DFT results

We ran PET-OMAD-S (machine-learned potential) on Ti2Al3InN6 [P1] and found that its bulk modulus is 178 GPa.

We ran DFT (PBEsol) on monoclinic Al₄Co₂Ni₃Pt₃ [Pm, No. 6] (at 10 GPa) and found that its volume is 12.0 Å³ per atom.